Simulation summary

[PBEsol] α-cristobalite SiO2(101) with 4.9 single silanols per nm², band of the antisymmetric Mo-Cl stretch of Cl bonded to Mo (one mode per cell) at the reacting site before the step O-MoCl4* + H2O → O-MoCl3(OH)* + HCl (earlier: MoCl5 binds at O-H and loses Cl as HCl), 1.6 nm² cell (remark: not checked against measurements; less sure, as it couples to atoms that were held): surface-normal component of the infrared intensity per cell = 0.6 km/mol
[r²SCAN+rVV10 on rescaled PBEsol geometries] CoSi2, (112) surface, fluorite structure, unreconstructed, terrace ending in a whole Si-Co-Si layer, vicinal to (111), third lowest-energy edge termination in PBEsol at midway chemical potentials, whose least coordinated atom is Co with 4 neighbours, with 1 fewer Si atom per period than the crystal and its terraces would have (remark: not checked against measurements): surface energy γ (chemical potentials midway between the pure elements' limits) = 2.57 J m⁻²